| Formula | Symmetry | System | Functional | Surface energy γ [J/m²] |
|---|---|---|---|---|
| tetragonal As2HfNi | P4/nmm | (1 0 0) surface plane, 7.6 Å film | DFT-LDA | 1.57 |
| hexagonal LaSiZn | P63/mmc | (11-20) surface plane, 4.2 Å film | r²SCAN+rVV10 | 1.44 |
| tetragonal PbS5Sn4 | I4 | (1 0 0) surface plane, 4.6 Å film | DFT (PBEsol) | 0.33 |
| tetragonal Ni4Sb2Y | P42/mnm | (1 0 0) surface plane, 11.1 Å film | DFT (PBEsol) | 1.34 |